Calculated properties

compound & space group & case & functional & remark & result \\
\hline
ScRh$_4$Ga$_3$ & #166 & (10$\bar{1}$0) surface plane, 5.0-Å-thick slab & r2SCAN & - & calculated band gap 0.00 eV \\
Ti4Ta2C5 & C2/m & (110) surface, 4.4 Å film & r2SCAN & - & calculated band gap 0.00 eV \\
V$_2$Fe$_5$Pt & #21 & - & SCAN+rVV10 & doubtful & density of states within about 0.4 eV of the Fermi level 0.792 states/eV per atom; spin polarisation near the Fermi level -58.45 %; largest spin moment on one atom 2.532 μB \\
LuCa$_{11}$Sr$_{6}$As$_{12}$ & P31m, no. 157 & - & PBEsol & - & calculated widest gap near the Fermi level 1.465 eV; calculated gap between filled and empty levels 0.000 eV \\
Mg$_2$Ir$_2$Ga & #127 & - & PBEsol & - & density of states within about 0.4 eV of the Fermi level 0.231 states/eV per atom \\
ordered Sn$_{0.8}$Ge$_{0.2}$Se$_2$ & #164 & neutral Li in an interstitial position ($\mathrm{Li_{i}}$), 45-atom cell, chemical potentials of the pure elements & r²SCAN+D3(BJ) & - & formation energy -1.80 eV \\
Pb$_7$Se$_5$Te$_2$ & #12 & neutral Se vacancy (VSe) (site 3 of 3), 42 atoms/cell & r2SCAN & - & calculated widest gap near the Fermi level 0.538 eV; calculated gap between filled and empty levels 0.538 eV \\
CsCNSe & #62 & - & PBEsol & - & lowest optical phonon at the zone centre (negative if imaginary) 30.97 cm⁻¹ \\